DFT results

At the BEEF-vdW level, Rb2TeBr4I2 [I4/m] shows a calculated band gap of 2.0 eV.
At the PBEsol level, the neutral tantalum vacancy in Ti3TaWC5 [R3m] (40-atom supercell) shows a density of states within about 0.4 eV of the Fermi level of 0.286 states/eV per atom.